When CuNi2GeO6 in R3 is calculated with PET-OMat-S (machine-learned potential), the bulk elastic modulus is 172 GPa.

We ran DFT-PBEsol on Ca3InN3 in Cmcm and found that its bulk elastic modulus is 77 GPa.

When CsMgInAs2 in C2/m is calculated with PET-MAD-S 1.6 (machine-learned potential), the bulk elastic modulus is 24 GPa.

When SrMgGaGe2 in I-4m2 is calculated with PET-MAD-S 1.6 (machine-learned potential), the bulk elastic modulus is 50 GPa.

We ran PET-OMat-S (machine-learned potential) on MnCoFe2Pd6Ni6 in I4mm and found that its bulk elastic modulus is 126 GPa.

We ran DFT-PBEsol on HfNi3Ge2 in P63/mmc and found that its bulk elastic modulus is 185 GPa.

When CsKCd2Sb2 in P-3m1 is calculated with PET-MAD-S 1.6 (machine-learned potential), the bulk elastic modulus is 23 GPa.

When Co4PdPt5Ni2 in P1 is calculated with SevenNet-l3i5 (machine-learned potential), the bulk elastic modulus is 219 GPa.

We ran DFT-PBEsol on In2HfSiO7 in Cm and found that its bulk elastic modulus is 124 GPa.

When AuSnBi in P3m1 is calculated with PET-OMat-S (machine-learned potential), the bulk elastic modulus is 42 GPa.

We ran SevenNet-0 (machine-learned potential) on Mg3ZnSi4N8 in P1 and found that its bulk elastic modulus is 179 GPa.

We ran PET-MAD-S 1.6 (machine-learned potential) on Ba5Sr4 in I4/mmm and found that its bulk elastic modulus is 9 GPa.

We ran PET-OMat-S+D3(BJ) (machine-learned potential) on Ca2MgSe3 in Immm and found that its bulk elastic modulus is 56 GPa.

We ran MACE-MPA-0 (machine-learned potential) on Sc2Mn2SiGe in Pmn21 (remark: not the ground state) and found that its bulk elastic modulus is 88 GPa.

When K3H2F in P-3m1 is calculated with DFT-PBEsol, the bulk elastic modulus is 19 GPa.

We ran EAM (force field) on Ni8CuAu in C2/m and found that its bulk elastic modulus is 161 GPa.

We ran MACE-MPA-0 (machine-learned potential) on Nb4Ni in Fmmm and found that its bulk elastic modulus is 185 GPa.

When Ni15Sn4Sb in P4/mmm is calculated with PET-OMat-S (machine-learned potential), the bulk elastic modulus is 164 GPa.

We ran bond-order (force field) on Zn3Cd5Te8 in P1 (remark: doubtful: it relaxed to a cell whose proportions differ from the given one's by over 8%) and found that its bulk elastic modulus is 27 GPa.

We ran DFT-PBEsol on Au5Zn2Ga2 in C2/m and found that its bulk elastic modulus is 103 GPa.

We ran MACE-MPA-0 (machine-learned potential) on Ni7PdCu4Sn4 in Pmmm and found that its bulk elastic modulus is 142 GPa.

When Mg2Y3In in P-3m1 is calculated with PET-MAD-S 1.6 (machine-learned potential), the bulk elastic modulus is 50 GPa.

When Ta2ReMn in Pmma is calculated with DFT-HSE06, the bulk elastic modulus is 277 GPa.

We ran DFT (LDA) on BiSbSSe2 in Pm and found that its bulk elastic modulus is 47 GPa.

We ran DFT-PBEsol on Y3PtZn2 in P-3m1 and found that its bulk elastic modulus is 85 GPa.

We ran PET-OMAD-S (machine-learned potential) on TiAgIn in P63/mmc and found that its bulk elastic modulus is 109 GPa.

We ran MACE-MPA-0 (machine-learned potential) on Hf8Ni3Ge in P422 and found that its bulk elastic modulus is 132 GPa.

When RbAgCl3 in C2/c is calculated with DFT-PBEsol, the bulk elastic modulus is 13 GPa.

We ran MEAM (force field) on Pt5Cu in C2/m and found that its bulk elastic modulus is 253 GPa.

We ran DFT-PBEsol on RhPt4 in I4/m and found that its bulk elastic modulus is 291 GPa.

When MgS in I-43m is calculated with PET-MAD-S 1.6 (machine-learned potential), the bulk elastic modulus is 42 GPa. Experimentally, MgS (Fm-3m) has a bulk modulus of 78.9 GPa.

We ran MACE-MPA-0 (machine-learned potential) on WFePt2 in P4/mmm and found that its bulk elastic modulus is 263 GPa.